compound, symmetry, functional, result
SrFeAl11, C2/m, r²SCAN, field gradient Vzz (Sr) -1.34 ×10²¹ V/m²; field gradient's asymmetry (Sr) 0.35; quadrupole coupling size (Sr) 9.86 MHz; highest NQR line (Sr) 1.63 MHz; field gradient Vzz (Fe) 0.85 ×10²¹ V/m²; field gradient's asymmetry (Fe) 0.01
TaNb6Ru, I4/mmm, r²SCAN, field gradient Vzz (Ta) -13.3 ×10²¹ V/m²; field gradient's asymmetry (Ta) 0.00; quadrupole coupling size (Ta) 1016 MHz; highest NQR line (Ta) 218 MHz; field gradient Vzz (Ru) 1.59 ×10²¹ V/m²; field gradient's asymmetry (Ru) 0.00
BaIn11Sn, C2/m, r²SCAN, field gradient Vzz (Ba) -3.58 ×10²¹ V/m²; field gradient's asymmetry (Ba) 0.97; quadrupole coupling size (Ba) 20.4 MHz; highest NQR line (Ba) 11.7 MHz; field gradient Vzz (Sn) -11.6 ×10²¹ V/m²; field gradient's asymmetry (Sn) 0.54
Ta2NiP, Amm2, r²SCAN, field gradient Vzz (Ni) -2.23 ×10²¹ V/m²; field gradient's asymmetry (Ni) 0.91; quadrupole coupling size (Ni) 8.75 MHz; highest NQR line (Ni) 4.95 MHz; field gradient Vzz (P) -1.24 ×10²¹ V/m²; field gradient's asymmetry (P) 0.80
BaCr2As2, I4/mmm, r²SCAN, field gradient Vzz (Ba) -4.42 ×10²¹ V/m²; field gradient's asymmetry (Ba) 0.00; quadrupole coupling size (Ba) 25.2 MHz; highest NQR line (Ba) 12.6 MHz; field gradient Vzz (Cr) 1.97 ×10²¹ V/m²; field gradient's asymmetry (Cr) 0.00
K3Na2AgF9, C2/m, r²SCAN, field gradient Vzz (Na) -0.18 ×10²¹ V/m²; field gradient's asymmetry (Na) 0.16; quadrupole coupling size (Na) 0.463 MHz; highest NQR line (Na) 0.233 MHz; field gradient Vzz (Ag) 13.9 ×10²¹ V/m²; field gradient's asymmetry (Ag) 0.01
BaRu2BP, I4mm, r²SCAN, field gradient Vzz (P) -1.56 ×10²¹ V/m²; field gradient's asymmetry (P) 0.00
Al(SeH)Se, Pma2, r2SCAN+rVV10, field gradient Vzz (Al) -2.05 ×10²¹ V/m²; field gradient's asymmetry (Al) 0.85; quadrupole coupling size (Al) 7.28 MHz; highest NQR line (Al) 1.97 MHz; field gradient Vzz (H) 1.21 ×10²¹ V/m²; field gradient's asymmetry (H) 0.00
Zn6Ga8Sn, R-3, r²SCAN, field gradient Vzz (Zn) -2.65 ×10²¹ V/m²; field gradient's asymmetry (Zn) 0.26; quadrupole coupling size (Zn) 7.82 MHz; highest NQR line (Zn) 2.32 MHz; field gradient Vzz (Sn) -5.29 ×10²¹ V/m²; field gradient's asymmetry (Sn) 0.00
BiIn4SnSe8, R3m, r2SCAN+rVV10, field gradient Vzz (Bi) -6.88 ×10²¹ V/m²; field gradient's asymmetry (Bi) 0.00; quadrupole coupling size (Bi) 70.2 MHz; highest NQR line (Bi) 11.7 MHz; field gradient Vzz (Sn) -1.38 ×10²¹ V/m²; field gradient's asymmetry (Sn) 0.00
Au5Ge2Te7, C2, r2SCAN+rVV10, field gradient Vzz (Ge) 3.68 ×10²¹ V/m²; field gradient's asymmetry (Ge) 0.28; quadrupole coupling size (Ge) 17.4 MHz; highest NQR line (Ge) 2.89 MHz
NaAm3I8, R-3m, r2SCAN+rVV10, field gradient Vzz (Na) 0.02 ×10²¹ V/m²
BaPd2GaSn, P4/nmm, r²SCAN, field gradient Vzz (Ba) 1.43 ×10²¹ V/m²; field gradient's asymmetry (Ba) 0.00; quadrupole coupling size (Ba) 8.18 MHz; highest NQR line (Ba) 4.09 MHz; field gradient Vzz (Ga) -3.39 ×10²¹ V/m²; field gradient's asymmetry (Ga) 0.00
K2Sb4O7, C2/c, r²SCAN, field gradient Vzz (K) 4.16 ×10²¹ V/m²; field gradient's asymmetry (K) 0.36; quadrupole coupling size (K) 6.06 MHz; highest NQR line (K) 3.10 MHz
AgMnSe2, P-3m1, r²SCAN, field gradient Vzz (Ag) -0.94 ×10²¹ V/m²; field gradient's asymmetry (Ag) 0.08; field gradient Vzz (Mn) 0.55 ×10²¹ V/m²; field gradient's asymmetry (Mn) 0.12; quadrupole coupling size (Mn) 4.40 MHz; highest NQR line (Mn) 1.32 MHz
Tb(SeO3)Cl, Pnma, r²SCAN, field gradient Vzz (Se) -36.1 ×10²¹ V/m²; field gradient's asymmetry (Se) 0.17; field gradient Vzz (Cl) 5.17 ×10²¹ V/m²; field gradient's asymmetry (Cl) 0.34; quadrupole coupling size (Cl) 10.2 MHz; highest NQR line (Cl) 5.20 MHz